{"formula": "In-Zn-O in the amorphous phase (In:Zn at. ratio 1:5)", "case": "O atom (bonded to 4 Zn; 3.35 Å from the defect) at an O vacancy (charge 0; the missing O was bonded to 1 In and 3 Zn; nearest metals Zn at 1.7 Å, Zn at 1.9 Å, Zn at 2.0 Å, In at 2.6 Å and Zn at 3.1 Å)", "xc": "r²SCAN", "remark": "such values missed their lab check; a learned potential made the glass; it may ionize in a larger cell", "¹⁷O quadrupole coupling C_Q (eQV_zz/h) [MHz]": -2.36, "asymmetry parameter η of the electric field gradient tensor": 0.64}
{"formula": "monoclinic hafnium oxide", "sg": "P2₁/c", "case": "Sr_{Hf}-Ta_{Hf} associate, charge 0, spin 1/2, about C1 symmetry, nucleus: Hf with 7 O at 2.03 to 2.27 Å, 3.89 Å from the atom with the most spin", "xc": "DD-PBE0 on HSE06 geometries", "remark": "the isotropic part lacks core polarization", "isotropic hyperfine coupling constant of ¹⁷⁷Hf [MHz]": 6.44, "axial part (A∥ − A_iso)/2 of the ¹⁷⁷Hf hyperfine tensor [MHz]": 3.10}
{"formula": "amorphous SiO₂ with 4.1 OH/nm²", "case": "band of the umbrella of CH3 bonded to O (3 modes per cell) at the reacting site after the step O-H* + Si(nPr)(OMe)3 → O-Si(OMe)3* + C3H8, 1.5 nm² cell", "xc": "rev-vdW-DF2", "remark": "not checked against measurements; one small patch, and a learned potential made the glass; the product may have lower forms", "IIR per cell (E ⊥ surface) [km/mol]": 2.6}
{"formula": "HfZrO₄ (HZO)", "sg": "Pc", "case": "Si_{Hf}-Sr_{Hf} associate, polar orthorhombic phase, Hf and Zr in alternate (001) planes, charge -2, C1 symmetry, local vibrational mode: the highest of 3", "xc": "r²SCAN", "remark": "its lab check passed, but had no case like this", "harmonic vibrational frequency shift on substituting ³⁰Si for the defect's ²⁸Si [cm-1]": -6.2}
{"formula": "RhSi", "sg": "Pnma", "case": "Mo migration by the vacancy mechanism, on Rh's site, paired with a vacancy of Rh, axes b < a < c", "xc": "RPBE on r2SCAN geometries", "remark": "the same calculation in r2SCAN missed its lab check; an upper bound", "Q at fixed vacancy concentration [eV]": 2.33}
{"formula": "wurtzite gallium nitride", "sg": "P6₃mc", "case": "Sc_{Ga}-Zn_{Ga} associate, charge -1, atom: Sc with 4 N at 2.03 to 2.07 Å, part of the defect", "xc": "HSE06 ΔSCF on r2SCAN geometries", "remark": "such values missed their lab check, which had only other elements", "Sc 2p core-level binding energy shift relative to substitutional Sc on the Ga site in charge state 0 [eV]": -0.55}
{"formula": "Si₂ON₂ (disilicon dinitride oxide)", "sg": "Cmc2₁", "case": "Mo_{Si}", "xc": "HSE06", "closest molybdenum–oxygen distance, charge state -4 [Å]": 1.99, "Mo dopant offset from the lattice site at q = -4 [Å]": 0.72}
{"formula": "transition state of the gas-phase ligand metathesis of PtH(CH₃)(CO)₂ with SiH₄ yielding PtH₂(CO)₂ and SiH₃CH₃", "case": "singlet path, step 1 of 2", "xc": "ωB97X-D3(BJ)", "unsigned imaginary frequency νi [cm-1]": 217, "length of the additional Pt-Si bond between the two reactants [Å]": 2.56, "Mayer bond index of the additional Pt–Si bond joining the two reactants": 0.44, "Hirshfeld partial charge summed over the first reactant's atoms [e]": 0.08}